When a (100) film of PaSb2 (about 9 Å thick, with P for the outermost Sb) is calculated with HSEsol, the electron affinity (EA) is 4.12 eV.
When a Bi(Sn) center (next to 3 S and 3 Se) in rhombohedral Sn4S5Se3 [No. 160] (1 out of 8) is calculated with PBEsol+D3(BJ) (remark: doubtful: it includes the strain energy of another functional's geometry), the ΔE_sub is 1.17 eV.
Experimentally, AlN (wurtzite, P63mc) has an electron affinity of 1.9 eV (298 K). We ran PBE+D4 on the wurtzite AlN (10-10) surface [No. 186] (slab thickness = 10.8 Å) and found that its electron affinity (EA) is 2.91 eV.
We ran RPBE on the FeB-type TiSi (001) surface (slab thickness = 5.0 Å) and found that its near-Fermi-level density of states (DOS, window half-width ≈ 0.2 eV) is 1.207 states/eV per atom.